{"formula": "wurtzite ZnO", "sg": "P63mc", "case": "Ga on Zn's site next to a vacancy of Zn, net spin 1 μB at charge 0 and 0 μB at charge -1", "xc": "DD-r2SCAN", "configuration-coordinate difference ΔQ between the q = 0 and q = -1 equilibrium geometries [amu^½ Å]": 2.58, "ΔR_max between charge states 0 and -1 [Å]": 0.17}
{"formula": "hexagonal lanthanum oxide", "case": "La-site vanadium, spin-polarized, total moment 3 μB at charge state -1 and 4 μB at charge state -2, not the lowest-energy structure but a metastable one at charge state -1", "xc": "DD-r2SCAN", "remark": "it has rearranged away from the named sites", "configuration-coordinate difference ΔQ between the q = -1 and q = -2 equilibrium geometries [amu^½ Å]": 2.94, "ΔR_max between charge states -1 and -2 [Å]": 0.27}